Calculated properties

wurtzite CdSe in P6$_{3}$mc, Na-on-Cd substitution (Na$_\text{Cd}$) / r2SCAN+rVV10 with HSE06 band edges (remark: this method missed its lab check) / highest stable charge 0.00 e / lowest stable charge -1 e
a-InGaZnO$_{4}$ cooled at a rate of 270 × 10¹² K/s, O atom (bonded to 2 In, 1 Ga and 1 Zn; 3.42 Å from the defect) at an O vacancy (charge +2; the missing O was bonded to 3 In; nearest metals In at 2.3 Å, In at 2.5 Å, In at 2.7 Å, In at 3.2 Å and Ga at 3.5 Å) / HSE06 on r2SCAN geometries (remark: such values missed their lab check; a learned potential made the glass) / quadrupole coupling C_Q of ¹⁷O -2.31 MHz